Simulation summary

We ran DFT-r2SCAN on Sr5Ag2Ga2 [Cmce] and found that its intraband plasma frequency is 1.84 eV, its Fermi-surface rms average of vF is 2.28 ×10⁵ m/s, its ρ·λ is 36.4 ×10⁻¹⁶ Ω m², its lowest free-carrier plasma energy is 1.65 eV, its largest principal plasma frequency is 2.04 eV and its best-axis ρλ is 29.5 ×10⁻¹⁶ Ω m².

We ran DFT-r2SCAN on La6Pd2Au [Immm, orthorhombic] and found that its intraband plasma frequency is 1.71 eV, its Fermi-surface rms average of vF is 1.89 ×10⁵ m/s, its ρ·λ is 34.7 ×10⁻¹⁶ Ω m², its lowest free-carrier plasma energy is 1.67 eV, its largest principal plasma frequency is 1.78 eV and its best-axis ρλ is 31.6 ×10⁻¹⁶ Ω m².

When LiMo6S8 [R-3] is calculated with DFT-r2SCAN, the intraband plasma frequency is 1.81 eV, the Fermi-surface rms average of vF is 2.14 ×10⁵ m/s, the ρ·λ is 33.7 ×10⁻¹⁶ Ω m², the lowest free-carrier plasma energy is 1.69 eV, the largest principal plasma frequency is 2.01 eV and the best-axis ρλ is 28.0 ×10⁻¹⁶ Ω m².

When AgGa2 [I4/mcm] is calculated with DFT-r2SCAN, the intraband plasma frequency is 7.60 eV, the Fermi-surface rms average of vF is 10.6 ×10⁵ m/s, the ρ·λ is 9.63 ×10⁻¹⁶ Ω m², the lowest free-carrier plasma energy is 7.22 eV, the largest principal plasma frequency is 7.78 eV and the best-axis ρλ is 9.37 ×10⁻¹⁶ Ω m².

When Ca13Zn2 [P-1, triclinic] is calculated with DFT-r2SCAN, the intraband plasma frequency is 1.98 eV, the Fermi-surface rms average of vF is 2.57 ×10⁵ m/s, the ρ·λ is 35.4 ×10⁻¹⁶ Ω m², the lowest free-carrier plasma energy is 1.81 eV, the largest principal plasma frequency is 2.23 eV and the best-axis ρλ is 29.0 ×10⁻¹⁶ Ω m².

When Y2RuAg [P4/mmm, tetragonal] is calculated with DFT-r2SCAN, the intraband plasma frequency is 4.79 eV, the Fermi-surface rms average of vF is 6.10 ×10⁵ m/s, the ρ·λ is 13.9 ×10⁻¹⁶ Ω m², the lowest free-carrier plasma energy is 4.22 eV, the largest principal plasma frequency is 5.77 eV and the best-axis ρλ is 10.1 ×10⁻¹⁶ Ω m².

We ran DFT-r2SCAN on TaRh2Pd [P4/mmm, tetragonal] and found that its intraband plasma frequency is 4.64 eV, its Fermi-surface rms average of vF is 3.84 ×10⁵ m/s, its ρ·λ is 10.3 ×10⁻¹⁶ Ω m², its lowest free-carrier plasma energy is 4.45 eV, its largest principal plasma frequency is 4.72 eV and its best-axis ρλ is 9.77 ×10⁻¹⁶ Ω m².

When NiRhAu2 [P4mm, tetragonal] is calculated with DFT-r2SCAN, the intraband plasma frequency is 5.78 eV, the Fermi-surface rms average of vF is 5.53 ×10⁵ m/s, the ρ·λ is 9.90 ×10⁻¹⁶ Ω m², the lowest free-carrier plasma energy is 5.49 eV, the largest principal plasma frequency is 5.91 eV and the best-axis ρλ is 8.79 ×10⁻¹⁶ Ω m².

We ran DFT-r2SCAN on MgAu2Al [P4/mmm, tetragonal] and found that its intraband plasma frequency is 7.92 eV, its Fermi-surface rms average of vF is 12.8 ×10⁵ m/s, its ρ·λ is 10.4 ×10⁻¹⁶ Ω m², its lowest free-carrier plasma energy is 7.13 eV, its largest principal plasma frequency is 8.29 eV and its best-axis ρλ is 9.81 ×10⁻¹⁶ Ω m².

When Ba5Si3 [P4/ncc, tetragonal] is calculated with DFT-r2SCAN, the intraband plasma frequency is 1.27 eV, the Fermi-surface rms average of vF is 2.50 ×10⁵ m/s, the ρ·λ is 80.5 ×10⁻¹⁶ Ω m², the lowest free-carrier plasma energy is 0.71 eV, the largest principal plasma frequency is 1.47 eV and the best-axis ρλ is 60.4 ×10⁻¹⁶ Ω m².

When WPt8Zn2 [C2/m, monoclinic] is calculated with DFT-r2SCAN, the intraband plasma frequency is 2.68 eV, the Fermi-surface rms average of vF is 2.55 ×10⁵ m/s, the ρ·λ is 19.9 ×10⁻¹⁶ Ω m², the lowest free-carrier plasma energy is 2.29 eV, the largest principal plasma frequency is 2.96 eV and the best-axis ρλ is 16.9 ×10⁻¹⁶ Ω m².

We ran DFT-r2SCAN on YGa4Al [Pmma, orthorhombic] and found that its intraband plasma frequency is 5.40 eV, its Fermi-surface rms average of vF is 8.13 ×10⁵ m/s, its ρ·λ is 15.0 ×10⁻¹⁶ Ω m², its lowest free-carrier plasma energy is 5.14 eV, its largest principal plasma frequency is 5.53 eV and its best-axis ρλ is 14.1 ×10⁻¹⁶ Ω m².

We ran DFT-r2SCAN on Ba2GaAl2 [C2/m] and found that its intraband plasma frequency is 2.03 eV, its Fermi-surface rms average of vF is 2.94 ×10⁵ m/s, its ρ·λ is 37.2 ×10⁻¹⁶ Ω m², its lowest free-carrier plasma energy is 1.13 eV, its largest principal plasma frequency is 2.74 eV and its best-axis ρλ is 21.8 ×10⁻¹⁶ Ω m².

When Sc2PtGe2 [P4/mbm, tetragonal] is calculated with DFT-r2SCAN, the intraband plasma frequency is 2.14 eV, the Fermi-surface rms average of vF is 2.81 ×10⁵ m/s, the ρ·λ is 32.6 ×10⁻¹⁶ Ω m², the lowest free-carrier plasma energy is 1.81 eV, the largest principal plasma frequency is 2.68 eV and the best-axis ρλ is 21.2 ×10⁻¹⁶ Ω m².

When ordered V3Ge0.75Si0.25 [Pmmm, orthorhombic] is calculated with DFT-r2SCAN, the intraband plasma frequency is 2.99 eV, the Fermi-surface rms average of vF is 1.95 ×10⁵ m/s, the ρ·λ is 11.7 ×10⁻¹⁶ Ω m², the lowest free-carrier plasma energy is 2.95 eV, the largest principal plasma frequency is 3.02 eV and the best-axis ρλ is 11.6 ×10⁻¹⁶ Ω m².

When Ca3Pt2As3 [Cmcm] is calculated with DFT-r2SCAN, the intraband plasma frequency is 2.45 eV, the Fermi-surface rms average of vF is 4.63 ×10⁵ m/s, the ρ·λ is 40.9 ×10⁻¹⁶ Ω m², the lowest free-carrier plasma energy is 1.06 eV, the largest principal plasma frequency is 3.64 eV and the best-axis ρλ is 21.4 ×10⁻¹⁶ Ω m².

We ran DFT-r2SCAN on Sc6Rh5Ir [Cmmm, orthorhombic] and found that its intraband plasma frequency is 3.96 eV, its Fermi-surface rms average of vF is 5.95 ×10⁵ m/s, its ρ·λ is 20.4 ×10⁻¹⁶ Ω m², its lowest free-carrier plasma energy is 3.87 eV, its largest principal plasma frequency is 4.00 eV and its best-axis ρλ is 19.8 ×10⁻¹⁶ Ω m².

We ran DFT-r2SCAN on UIrPt4 [F-43m, cubic] and found that its intraband plasma frequency is 3.33 eV, its Fermi-surface rms average of vF is 2.78 ×10⁵ m/s, its ρ·λ is 15.5 ×10⁻¹⁶ Ω m² and its degree of spin polarization of the current is -46 %.

When Ba2InGa4Sn3 [P-4m2, tetragonal] is calculated with DFT-r2SCAN, the intraband plasma frequency is 4.68 eV, the Fermi-surface rms average of vF is 9.20 ×10⁵ m/s, the ρ·λ is 23.3 ×10⁻¹⁶ Ω m², the lowest free-carrier plasma energy is 1.04 eV, the largest principal plasma frequency is 5.68 eV and the best-axis ρλ is 16.1 ×10⁻¹⁶ Ω m².

We ran DFT-r2SCAN on Eu3Ag2 [P4/mbm, tetragonal] and found that its intraband plasma frequency is 2.54 eV, its Fermi-surface rms average of vF is 3.04 ×10⁵ m/s, its ρ·λ is 27.0 ×10⁻¹⁶ Ω m², its lowest free-carrier plasma energy is 2.30 eV, its largest principal plasma frequency is 2.95 eV and its best-axis ρλ is 21.2 ×10⁻¹⁶ Ω m².

When Sc2Fe3Al [P63/mmc] is calculated with DFT-r2SCAN, the intraband plasma frequency is 1.91 eV, the Fermi-surface rms average of vF is 1.76 ×10⁵ m/s, the ρ·λ is 26.8 ×10⁻¹⁶ Ω m², the lowest free-carrier plasma energy is 1.32 eV, the largest principal plasma frequency is 2.14 eV and the best-axis ρλ is 23.2 ×10⁻¹⁶ Ω m².

When Pd8As [I4/mmm] is calculated with DFT-r2SCAN, the intraband plasma frequency is 4.49 eV, the Fermi-surface rms average of vF is 3.10 ×10⁵ m/s, the ρ·λ is 8.94 ×10⁻¹⁶ Ω m², the lowest free-carrier plasma energy is 4.35 eV, the largest principal plasma frequency is 4.77 eV and the best-axis ρλ is 8.34 ×10⁻¹⁶ Ω m².

When La6IrPd3 [P2_1/c, monoclinic] is calculated with DFT-r2SCAN, the intraband plasma frequency is 1.62 eV, the Fermi-surface rms average of vF is 1.89 ×10⁵ m/s, the ρ·λ is 38.7 ×10⁻¹⁶ Ω m², the lowest free-carrier plasma energy is 1.56 eV, the largest principal plasma frequency is 1.69 eV and the best-axis ρλ is 36.3 ×10⁻¹⁶ Ω m².

We ran DFT-r2SCAN on Ta4GeC2As [P-6m2, hexagonal] and found that its intraband plasma frequency is 4.31 eV, its Fermi-surface rms average of vF is 6.60 ×10⁵ m/s, its ρ·λ is 18.9 ×10⁻¹⁶ Ω m², its lowest free-carrier plasma energy is 4.13 eV, its largest principal plasma frequency is 4.63 eV and its best-axis ρλ is 16.2 ×10⁻¹⁶ Ω m².